Compound; Space group; Case; Theory; Remark; Result
Sc2Se; P63/mmc, #194; S_Se center, 1 in 8; MACE-MPA-0 (machine-learned potential); -; substitution energy -0.44 eV
Ag2CoSc6; Amm2, #38; -; HISS; -; near-Fermi-level density of states (DOS, window half-width ≈ 0.4 eV) 0.886 states/eV per atom
Al3Ga3P5As; P2, #3; Ga_P× center (site 1 of 3), 24-atom cell, from the pure elements; HSE06; doubtful: it includes the strain energy of another functional's geometry; formation enthalpy 3.29 eV
ordered Hf0.5Ti0.5S2; C2/m, #12; two-dimensional structure, 1 layer; PET-MAD-S 1.6+D3(BJ) (machine-learned potential); -; cleaving energy 0.40 J m⁻²
ScY2N3; Cmc21, #36; H_i× center, 36-atom cell; HSE06; -; "calculated maximum gap around the Fermi energy 1.630 eV; calculated energy of the lowest unoccupied state relative to the highest occupied state 0.000 eV"
YAsSe(010) surface; Pnma, #62; 5.8 Å film; PET-OMAD-S+D3(BJ) (machine-learned potential); -; E_surf 1.77 J m⁻²
MnRh3Ga2; P-3m1; -; SevenNet-0 (machine-learned potential); -; lowest optical-branch frequency at the BZ center (negative for an imaginary mode) 96.39 cm⁻¹
Ta3WS6Se2; Imm2; neutral Se-on-S antisite (next to 2 Ta and 1 W), 24-atom cell, from the pure elements; rVV10; -; formation enthalpy 0.63 eV